Calculations on a (110)-oriented AgIn$_4$ surface (I4/m) (19.5 Å thin film) with DFT-HSE06 (remark: doubtful: it includes the strain energy of another functional's geometry) yield a surface energy per unit area of 0.43 J m⁻². With DFT (LDA), we obtain for a (010)-oriented HgZn$_4$S$_2$Te$_3$ surface (Cm) (4.1 Å thin film) (remark: doubtful: it includes the strain energy of another functional's geometry) a surface energy per unit area of 0.42 J m⁻². Calculations on the (101) surface of WMo8 (I4/mmm) (8.9 Å film) with DFT-PBEsol yield a surface energy per unit area of 3.58 J m⁻². Calculations on a neutral N interstitial in Y4PdGa12 (Im-3m) (34-atom cell) with r2SCAN+D3(BJ)-ATM yield a near-Fermi-level density of states (DOS, window half-width ≈ 0.4 eV) of 0.251 states/eV per atom. With DFT-PBEsol, we obtain for a (010)-oriented TeSe surface (P2$_1$2$_1$2$_1$) (13.1 Å thin film) an average nearest-neighbor distance ⟨d$_{NN}$⟩ of 2.590 angstrom, a film thickness (nucleus to nucleus) of 11.80 angstrom and a shortest interatomic distance of 2.479 angstrom. Calculations on germanium substituting for aluminum in HfCu$_2$Al (P6$_3$/mmc) (1-in-8 replacement) with r2SCAN+SOC yield a near-Fermi-level density of states (DOS, window half-width ≈ 0.4 eV) of 0.325 states/eV per atom. With DFT-r2SCAN, we obtain for a neutral vacant aluminum site (next to 4 P) in Al$_4$P$_3$As (Pmm2) (cell size N$_{atoms}$ = 32) a cell spin magnetic moment of 3 μB and a largest local spin magnetic moment μ$_{spin}$ of 0.387 μB. With DFT-HSE06, we obtain for the neutral beryllium self-interstitial in Be$_2$SeTe (P$\bar{4}$m2) (32-atom host supercell, chemical potentials taken from the elemental phases) (remark: doubtful: it includes the strain energy of another functional's geometry) a formation enthalpy of 4.52 eV. Calculations on a neutral vacant oxygen site (2-fold site) in Sb$_3$O$_4$Cl (P2/c) (32-atom host supercell, chemical potentials taken from the elemental phases) with DFT-HSE06 yield a formation enthalpy of 3.30 eV. With WC, we obtain for a (001)-oriented Ca$_4$Mg surface (P$\bar{4}$2$_1$c) (15.4 Å thin film) (remark: doubtful) a near-Fermi-level density of states (DOS, window half-width ≈ 0.2 eV) of 1.095 states/eV per atom. Calculations on a (101)-oriented Sc$_4$HfCu$_5$ surface (P4/mmm) (9.4 Å thin film) with DFT-HSE06 yield a calculated bandgap of 0.00 eV. With GAM, we obtain for Hf$_2$Zr$_2$P$_3$O (Cmmm) (remark: doubtful: it includes the strain energy of another functional's geometry) an enthalpy of mixing ΔH$_{mix}$ from the Cmmm end members Zr$_4$P$_3$O and Hf$_4$P$_3$O of -6.426 meV/atom. With WC, we obtain for TiNbGe (P$\bar{6}$2m) a near-Fermi-level density of states (DOS, window half-width ≈ 0.2 eV) of 0.754 states/eV per atom. With DFT (LDA), we obtain for a (10$\bar{1}$0)-oriented Ca$_2$Mg$_3$Ag surface (P6$_3$/mmc) (5.3 Å thin film) (remark: doubtful: it includes the strain energy of another functional's geometry) a surface energy per unit area of 0.74 J m⁻². With DFT-PBEsol, we obtain for a (100)-oriented TiNbSi$_4$ surface (C2/m) (13.6 Å thin film) a surface energy per unit area of 1.76 J m⁻². Calculations on MoCoGa (F$\bar{4}$3m) with DFT-PBEsol yield a G$_H$ of 95.86 GPa, a Hill Young's modulus E$_H$ of 248.7 GPa, a second-order elastic constant C$_{11}$ of 333.3 GPa, a second-order elastic constant C$_{12}$ of 139.9 GPa, a second-order elastic constant C$_{44}$ of 95.31 GPa and a ν (Hill average) of 0.297. With TPSS, we obtain for a 2D sheet of Ta$_2$WMoO$_{11}$ (R3m) (1-layer-thick film) (remark: doubtful) an IP of 8.94 eV. Calculations on a (100)-oriented Rh$_3$In surface (Pmmn) (9.0 Å thin film) with DFT-PBEsol yield a near-Fermi-level density of states (DOS, window half-width ≈ 0.2 eV) of 1.338 states/eV per atom. With DFT-HSE06, we obtain for Cs2LiAgBrCl3 (Pmm2) an average distance between each Cl atom and its closest neighbour of 2.515 angstrom. Experimentally, Cu2GeTe3 (phase not stated) has a formation enthalpy of -92 kJ/mol, or -0.159 eV/atom (298 K, EMF). Calculations on Cu$_2$GeTe$_3$ (Imm2) with MACE-MPA-0 (machine-learned potential) yield an E$_f$ of -0.12 eV/atom. With HISS, we obtain for InAl$_2$PSb$_2$ (P3m1) a calculated lowest direct bandgap of 0.622 eV. With AM05, we obtain for LaYZn4Ga4 (Cmmm) (remark: doubtful: it includes the strain energy of another functional's geometry) an enthalpy of mixing ΔH$_{mix}$ from the I4/mmm end members YZn$_2$Ga$_2$ and LaZn$_2$Ga$_2$ of 4.694 meV/atom. Calculations on Sn$_6$Si$_3$Ge (R3m) with DFT-r2SCAN yield an E$_f$ of 0.12 eV/atom. With DFT-r2SCAN, we obtain for a (001)-oriented CoPt surface (P4/nmm) (21.7 Å thin film) a surface energy per unit area of 1.83 J m⁻².